DFT results

At the r²SCAN+rVV10 level, ZnAl₂Se₄(100) grown on Ge(100) shows a work of separation of 0.97 J/m², a shortest distance across of 2.39 Å and an interface dipole of 1.10 eV.
At the r²SCAN+rVV10 level, Pnma YF3(010) on Imma SiB3(010) shows a work of separation of 0.50 J/m², a shortest distance across of 1.91 Å and an interface dipole of -0.81 eV.
According to r²SCAN+rVV10, P-3m1 Ba5Nb4O15(0001) on P42/ncm AuBr(001) has a work of separation of 0.30 J/m², a shortest distance across of 3.01 Å and an interface dipole of -0.37 eV.
At the r²SCAN+rVV10 level, C2/m TaAs2(100) on P-3m1 La2O2S(0001) (remark: this method failed a lab check: work of separation) shows a work of separation of 1.36 J/m².
According to r²SCAN+rVV10, Bi(0001) bonded to diamond-structured C(001) (remark: this method failed its lab check) has a work of separation of 0.83 J/m², a work of adhesion (at most twice the metal's surface energy) of 0.62 J/m² and a contact angle of 0 degrees. As measured, Bi on C (graphite) has a work of adhesion of 0.095 J/m² (liquid metal, contact angle).
According to r²SCAN+rVV10, BaMg₂Bi₂(0001) grown on hexagonal CdSe(10-10) has a work of separation of 0.68 J/m², a shortest distance across of 2.58 Å and an interface dipole of -1.25 eV.
At the r²SCAN+rVV10 level, Pt(111) grown on Ni(111) shows a work of separation of 4.41 J/m², a shortest distance across of 2.39 Å and a contact potential of 0.81 eV.
According to r²SCAN+rVV10, BaO₂(001) grown on Ca₂Ga₂O₅(110) has a work of separation of 0.74 J/m², a shortest distance across of 1.95 Å and an interface dipole of -0.93 eV.